Mn2NiAuSb2 (space group R3m) was studied in DFT (PBE), where its total magnetic moment per atom equals 1.49 μB per atom.

A freestanding sheet of chromium thiophosphate (space group C2/m) (1 ML) was studied in hybrid DFT (HSE06), where its total magnetic moment per atom equals 0.50 μB per atom.

Ti2FeCo2Ga (space group Cmcm) was studied in DFT-LDA, where its total magnetic moment per atom equals 0.32 μB per atom.

Within DFT (PBE), Gd8O8Se3S (space group P-3m1) is found to have a total magnetic moment per atom of 2.80 μB per atom.